Computed values

Task: estimate the transition-state theory on RPBE with PBEsol's prefactor result for an antimony adatom on titanium (0001) (remark: the same calculation in r2SCAN+rVV10 missed its lab check on barriers; only a scale, as the barrier is under 3 kT).
Answer: single-path hopping rate in the most favorable direction at 25 °C 3.6e+11 s⁻¹, single-path hopping rate in the most favorable direction at 100 °C 5e+11 s⁻¹, single-path hopping rate in the most favorable direction at 250 °C 7.4e+11 s⁻¹ and single-path hopping rate in the most favorable direction at 400 °C 9.3e+11 s⁻¹

Task: estimate the transition-state theory on PBEsol result for a tantalum adatom on iridium (110) (remark: the same calculation in r2SCAN+rVV10 missed its lab check on barriers).
Answer: single-path hopping rate in the most favorable direction at 25 °C 0.0035 s⁻¹, single-path hopping rate in the most favorable direction at 100 °C 3.1 s⁻¹, single-path hopping rate in the most favorable direction at 250 °C 6900 s⁻¹ and single-path hopping rate in the most favorable direction at 400 °C 500000 s⁻¹

Q: What does transition-state theory on r²SCAN+rVV10 give for a single Ir adatom on Ag(111) under 3% of biaxial compression (remark: not checked against measurements; functionals disagree on its spin; only a scale, as the barrier is under 3 kT)?
A: The single-path hopping rate in the most favorable direction at 25 °C is 2.5e+11 s⁻¹, the single-path hopping rate in the most favorable direction at 100 °C is 3.6e+11 s⁻¹, the single-path hopping rate in the most favorable direction at 250 °C is 5.5e+11 s⁻¹ and the single-path hopping rate in the most favorable direction at 400 °C is 6.8e+11 s⁻¹.

Task: estimate the transition-state theory on PBEsol result for a hafnium adatom on rhodium (110) (remark: the same calculation in r2SCAN+rVV10 missed its lab check on barriers; the adatom is metastable, as it's lower once it enters or rearranges the surface).
Answer: single-path hopping rate in the most favorable direction at 25 °C 9.7e+06 s⁻¹, single-path hopping rate in the most favorable direction at 100 °C 1e+08 s⁻¹, single-path hopping rate in the most favorable direction at 250 °C 1.5e+09 s⁻¹ and single-path hopping rate in the most favorable direction at 400 °C 6.6e+09 s⁻¹

Task: estimate the transition-state theory on RPBE with r²SCAN+rVV10's prefactor result for a chlorine adatom on aluminum (100) (remark: the same calculation in r2SCAN+rVV10 missed its lab check on barriers; only a scale, as the barrier is under 3 kT).
Answer: single-path hopping rate in the most favorable direction at 25 °C 8.3e+11 s⁻¹, single-path hopping rate in the most favorable direction at 100 °C 1.1e+12 s⁻¹, single-path hopping rate in the most favorable direction at 250 °C 1.4e+12 s⁻¹ and single-path hopping rate in the most favorable direction at 400 °C 1.6e+12 s⁻¹

Task: estimate the transition-state theory on RPBE with r²SCAN+rVV10's prefactor result for a single adsorbed gold atom on (110)-oriented tungsten strained 1.5% in biaxial tension (remark: not checked against measurements).
Answer: single-path hopping rate in the most favorable direction at 25 °C 6.3e+08 s⁻¹, single-path hopping rate in the most favorable direction at 100 °C 2.8e+09 s⁻¹, single-path hopping rate in the most favorable direction at 250 °C 1.5e+10 s⁻¹ and single-path hopping rate in the most favorable direction at 400 °C 3.8e+10 s⁻¹

Task: estimate the transition-state theory on HSE06//r²SCAN+rVV10 with r²SCAN+rVV10's prefactor result for a single Nb adatom on monolayer 1T-SnS2 (remark: the same calculation in r2SCAN+rVV10 missed its lab check on barriers).
Answer: single-path hopping rate in the most favorable direction at 25 °C 3.2e-07 s⁻¹, single-path hopping rate in the most favorable direction at 100 °C 0.0025 s⁻¹, single-path hopping rate in the most favorable direction at 250 °C 68 s⁻¹ and single-path hopping rate in the most favorable direction at 400 °C 20000 s⁻¹

Task: estimate the transition-state theory on RPBE with r²SCAN+rVV10's prefactor result for a single sodium atom on the ruthenium (0001) surface covered by a full monolayer of hydrogen at fcc hollow sites (remark: the same calculation in r2SCAN+rVV10 missed its lab check on barriers).
Answer: single-path hopping rate in the most favorable direction at 25 °C 7.9e+10 s⁻¹ and single-path hopping rate in the most favorable direction at 100 °C 1.7e+11 s⁻¹

Task: estimate the transition-state theory on RPBE with r²SCAN+rVV10's prefactor result for an isolated Co adatom on Cu(100) with 25% Ir in the top layer (remark: not checked against measurements; the adatom is partly embedded, or the surface buckles under it; the added element's arrangement is assumed).
Answer: single-path hopping rate in the most favorable direction at 25 °C 36000 s⁻¹, single-path hopping rate in the most favorable direction at 100 °C 1.5e+06 s⁻¹, single-path hopping rate in the most favorable direction at 250 °C 1.1e+08 s⁻¹ and single-path hopping rate in the most favorable direction at 400 °C 1.1e+09 s⁻¹

Task: estimate the transition-state theory on rev-vdW-DF2 with r²SCAN+rVV10's prefactor result for a single Re adatom on clean TaC(100) (remark: the same calculation in r2SCAN+rVV10 missed its lab check on barriers; functionals disagree on its spin).
Answer: single-path hopping rate in the most favorable direction at 25 °C 3.2e+07 s⁻¹, single-path hopping rate in the most favorable direction at 100 °C 2.4e+08 s⁻¹, single-path hopping rate in the most favorable direction at 250 °C 2.3e+09 s⁻¹ and single-path hopping rate in the most favorable direction at 400 °C 8.3e+09 s⁻¹

Task: estimate the transition-state theory on PBEsol with r²SCAN+rVV10's prefactor result for an iridium adatom on niobium (100) (remark: the same calculation in r2SCAN+rVV10 missed its lab check on barriers).
Answer: single-path hopping rate in the most favorable direction at 25 °C 1.1e-23 s⁻¹, single-path hopping rate in the most favorable direction at 100 °C 1.4e-16 s⁻¹, single-path hopping rate in the most favorable direction at 250 °C 1.7e-08 s⁻¹ and single-path hopping rate in the most favorable direction at 400 °C 0.00053 s⁻¹

Task: estimate the transition-state theory on PBEsol result for an individual Ti atom on the (110) surface of V (remark: the same calculation in r2SCAN+rVV10 missed its lab check on barriers).
Answer: single-path hopping rate in the most favorable direction at 25 °C 6.2e+10 s⁻¹ and single-path hopping rate in the most favorable direction at 100 °C 1.4e+11 s⁻¹

Task: estimate the transition-state theory on PBEsol with r²SCAN+rVV10's prefactor result for an individual sodium atom on otherwise adsorbate-free silicon (100) with rows of buckled dimers forming a p(2×2) structure (remark: the same calculation in r2SCAN+rVV10 missed its lab check on barriers; probably depends on the cell's size; the prefactor is assumed, and may be tenfold off).
Answer: single-path hopping rate in the most favorable direction at 25 °C 2.2e+08 s⁻¹, single-path hopping rate in the most favorable direction at 100 °C 1.2e+09 s⁻¹, single-path hopping rate in the most favorable direction at 250 °C 9e+09 s⁻¹ and single-path hopping rate in the most favorable direction at 400 °C 2.7e+10 s⁻¹

Q: What does transition-state theory on PBEsol with r²SCAN+rVV10's prefactor give for a single W adatom on Ta(110) with Cu in a quarter of its top layer (remark: not checked against measurements; the added element's arrangement is assumed)?
A: The single-path hopping rate in the most favorable direction at 25 °C is 1.7e-12 s⁻¹, the single-path hopping rate in the most favorable direction at 100 °C is 1.3e-07 s⁻¹, the single-path hopping rate in the most favorable direction at 250 °C is 0.048 s⁻¹ and the single-path hopping rate in the most favorable direction at 400 °C is 59 s⁻¹.

Task: estimate the transition-state theory on r²SCAN+rVV10 with PBEsol's prefactor result for an isolated Co adatom on Mo(110) with 25% Mn in the top layer (remark: not checked against measurements; the added element's arrangement is assumed).
Answer: single-path hopping rate in the most favorable direction at 25 °C 4000 s⁻¹, single-path hopping rate in the most favorable direction at 100 °C 230000 s⁻¹, single-path hopping rate in the most favorable direction at 250 °C 2.4e+07 s⁻¹ and single-path hopping rate in the most favorable direction at 400 °C 3.2e+08 s⁻¹

Q: What does transition-state theory on r²SCAN+rVV10 give for a single B adatom on clean ZrN(100) (remark: this method missed its lab check on barriers; the program warned about an electronic state)?
A: The single-path hopping rate in the most favorable direction at 25 °C is 4.5e-27 s⁻¹, the single-path hopping rate in the most favorable direction at 100 °C is 3.6e-19 s⁻¹, the single-path hopping rate in the most favorable direction at 250 °C is 3.8e-10 s⁻¹ and the single-path hopping rate in the most favorable direction at 400 °C is 3.8e-05 s⁻¹.

Task: estimate the transition-state theory on PBEsol with r²SCAN+rVV10's prefactor result for Co₁ on 1.5% biaxially strained (tensile) graphene (remark: the same calculation in r2SCAN+rVV10 missed its lab check on barriers; functionals disagree on its spin).
Answer: single-path hopping rate in the most favorable direction at 25 °C 9.2 s⁻¹, single-path hopping rate in the most favorable direction at 100 °C 2100 s⁻¹, single-path hopping rate in the most favorable direction at 250 °C 1.1e+06 s⁻¹ and single-path hopping rate in the most favorable direction at 400 °C 3.3e+07 s⁻¹

Q: What does transition-state theory on r²SCAN+rVV10 with rev-vdW-DF2's prefactor give for a single P adatom on clean RuAl(110) (remark: this method missed its lab check on barriers; the program warned about an electronic state; the slab's magnetism may be an artefact)?
A: The single-path hopping rate in the most favorable direction at 25 °C is 2e-09 s⁻¹, the single-path hopping rate in the most favorable direction at 100 °C is 4.1e-05 s⁻¹, the single-path hopping rate in the most favorable direction at 250 °C is 3.3 s⁻¹ and the single-path hopping rate in the most favorable direction at 400 °C is 1700 s⁻¹.

Task: estimate the transition-state theory on PBEsol result for a tungsten adatom on palladium (100) (remark: the same calculation in r2SCAN+rVV10 missed its lab check on barriers; the adatom is metastable, as it's lower once it enters or rearranges the surface).
Answer: single-path hopping rate in the most favorable direction at 25 °C 1.4e-29 s⁻¹, single-path hopping rate in the most favorable direction at 100 °C 3e-21 s⁻¹, single-path hopping rate in the most favorable direction at 250 °C 9.3e-12 s⁻¹ and single-path hopping rate in the most favorable direction at 400 °C 1.7e-06 s⁻¹

Task: estimate the transition-state theory on HSE06//r²SCAN+rVV10 with r²SCAN+rVV10's prefactor result for one platinum atom adsorbed on a 1T-phase HfS2 monolayer (remark: the same calculation in r2SCAN+rVV10 missed its lab check on barriers).
Answer: single-path hopping rate in the most favorable direction at 25 °C 30 s⁻¹, single-path hopping rate in the most favorable direction at 100 °C 4600 s⁻¹, single-path hopping rate in the most favorable direction at 250 °C 1.4e+06 s⁻¹ and single-path hopping rate in the most favorable direction at 400 °C 3.3e+07 s⁻¹

Q: What does transition-state theory on HSE06//r²SCAN+rVV10 with r²SCAN+rVV10's prefactor give for one hydrogen atom adsorbed on a 1T-phase HfSe2 monolayer (remark: the same calculation in r2SCAN+rVV10 missed its lab check on barriers; the program warned about an electronic state; may depend on the cell and k-mesh)?
A: The single-path hopping rate in the most favorable direction at 25 °C is 2.5e+09 s⁻¹, the single-path hopping rate in the most favorable direction at 100 °C is 1.3e+10 s⁻¹, the single-path hopping rate in the most favorable direction at 250 °C is 8.6e+10 s⁻¹ and the single-path hopping rate in the most favorable direction at 400 °C is 2.5e+11 s⁻¹.

Q: What does transition-state theory on rev-vdW-DF2 with r²SCAN+rVV10's prefactor give for a single Mg adatom on clean NiAl(110) (remark: the same calculation in r2SCAN+rVV10 missed its lab check on barriers)?
A: The single-path hopping rate in the most favorable direction at 25 °C is 7e+08 s⁻¹, the single-path hopping rate in the most favorable direction at 100 °C is 4.9e+09 s⁻¹, the single-path hopping rate in the most favorable direction at 250 °C is 4.5e+10 s⁻¹ and the single-path hopping rate in the most favorable direction at 400 °C is 1.5e+11 s⁻¹.

Q: What does transition-state theory on RPBE with r²SCAN+rVV10's prefactor give for a lead adatom on platinum (111) (remark: the same calculation in r2SCAN+rVV10 missed its lab check on barriers; only a scale, as the barrier is under 3 kT)?
A: The single-path hopping rate in the most favorable direction at 250 °C is 8.2e+10 s⁻¹ and the single-path hopping rate in the most favorable direction at 400 °C is 1.5e+11 s⁻¹.

Q: What does transition-state theory on RPBE with rev-vdW-DF2's prefactor give for a single tin adatom on the clean (001) face of tetragonal W2N isostructural with β-Mo2N (remark: the same calculation in r2SCAN+rVV10 missed its lab check on barriers; the surface is metastable, as it has a lower form)?
A: The single-path hopping rate in the most favorable direction at 25 °C is 1.2e-07 s⁻¹, the single-path hopping rate in the most favorable direction at 100 °C is 0.00095 s⁻¹, the single-path hopping rate in the most favorable direction at 250 °C is 27 s⁻¹ and the single-path hopping rate in the most favorable direction at 400 °C is 8000 s⁻¹.

Q: What does transition-state theory on RPBE give for a single Pt adatom on Co(0001) under 1.5% of biaxial compression (remark: not checked against measurements)?
A: The single-path hopping rate in the most favorable direction at 25 °C is 8.9e+09 s⁻¹ and the single-path hopping rate in the most favorable direction at 100 °C is 2.5e+10 s⁻¹.

Q: What does transition-state theory on HSE06//r²SCAN+rVV10 with r²SCAN+rVV10's prefactor give for one Zn adatom on the clean monoclinic HfO2(-111) surface (remark: the same calculation in r2SCAN+rVV10 missed its lab check on barriers; only a scale, as the barrier is under 3 kT)?
A: The single-path hopping rate in the most favorable direction at 250 °C is 3.2e+12 s⁻¹ and the single-path hopping rate in the most favorable direction at 400 °C is 5.2e+12 s⁻¹.

Task: estimate the transition-state theory on RPBE with r²SCAN+rVV10's prefactor result for a single S atom adsorbed on clean WC(0001) with W as the outermost layer (remark: the same calculation in r2SCAN+rVV10 missed its lab check on barriers).
Answer: single-path hopping rate in the most favorable direction at 25 °C 0.76 s⁻¹, single-path hopping rate in the most favorable direction at 100 °C 300 s⁻¹, single-path hopping rate in the most favorable direction at 250 °C 280000 s⁻¹ and single-path hopping rate in the most favorable direction at 400 °C 1.2e+07 s⁻¹

Q: What does transition-state theory on rev-vdW-DF2 with r²SCAN+rVV10's prefactor give for a single C adatom supported on a WS2 monolayer sheet (remark: the same calculation in r2SCAN+rVV10 missed its lab check on barriers; assumes that the spin changes freely along the path)?
A: The single-path hopping rate in the most favorable direction at 25 °C is 15000 s⁻¹, the single-path hopping rate in the most favorable direction at 100 °C is 680000 s⁻¹, the single-path hopping rate in the most favorable direction at 250 °C is 5.2e+07 s⁻¹ and the single-path hopping rate in the most favorable direction at 400 °C is 5.8e+08 s⁻¹.

Q: What does transition-state theory on r²SCAN+rVV10 give for a single Co adatom on monolayer h-BN under 3% of biaxial tension (remark: this method missed its lab check on barriers)?
A: The single-path hopping rate in the most favorable direction at 25 °C is 9.2e+09 s⁻¹, the single-path hopping rate in the most favorable direction at 100 °C is 3e+10 s⁻¹ and the single-path hopping rate in the most favorable direction at 250 °C is 1.2e+11 s⁻¹.

Task: estimate the transition-state theory on RPBE with r²SCAN+rVV10's prefactor result for a titanium adatom on gold (100) (remark: the same calculation in r2SCAN+rVV10 missed its lab check on barriers; the adatom is metastable, as it's lower once it enters or rearranges the surface; functionals disagree on its spin).
Answer: single-path hopping rate in the most favorable direction at 25 °C 7.6e-07 s⁻¹, single-path hopping rate in the most favorable direction at 100 °C 0.0046 s⁻¹, single-path hopping rate in the most favorable direction at 250 °C 93 s⁻¹ and single-path hopping rate in the most favorable direction at 400 °C 23000 s⁻¹

Q: What does transition-state theory on r²SCAN+rVV10 give for a single Sn adatom on clean GaN(10-10) (remark: this method missed its lab check on barriers)?
A: The single-path hopping rate in the most favorable direction at 25 °C is 200000 s⁻¹, the single-path hopping rate in the most favorable direction at 100 °C is 5.2e+06 s⁻¹, the single-path hopping rate in the most favorable direction at 250 °C is 2.2e+08 s⁻¹ and the single-path hopping rate in the most favorable direction at 400 °C is 1.7e+09 s⁻¹.

Task: estimate the transition-state theory on r²SCAN+rVV10 result for a hafnium adatom on magnesium (0001) (remark: this method missed its lab check on barriers; the adatom is partly embedded, or the surface buckles under it; only a scale, as the barrier is under 3 kT).
Answer: single-path hopping rate in the most favorable direction at 25 °C 8.7e+10 s⁻¹, single-path hopping rate in the most favorable direction at 100 °C 1.5e+11 s⁻¹, single-path hopping rate in the most favorable direction at 250 °C 2.6e+11 s⁻¹ and single-path hopping rate in the most favorable direction at 400 °C 3.6e+11 s⁻¹